Computed values

Q: What does r2SCAN+U give for Ni1 O1 (P63/mmc, No. 194) (element: O)?
A: The O EFG Vzz is 1.39 10²¹ V/m², the asymmetry parameter of the electric field gradient at the oxygen site is 0.00, the magnitude of e²qQ/h for ¹⁷O is 0.86 MHz and the highest ¹⁷O nuclear quadrupole resonance frequency is 0.26 MHz.

Q: What does r2SCAN+U give for Co3 O5 (C2/c, No. 15) (element: O)?
A: The O EFG Vzz is -6.84 10²¹ V/m², the asymmetry parameter of the electric field gradient at the oxygen site is 0.37, the magnitude of e²qQ/h for ¹⁷O is 4.23 MHz and the highest ¹⁷O nuclear quadrupole resonance frequency is 1.24 MHz.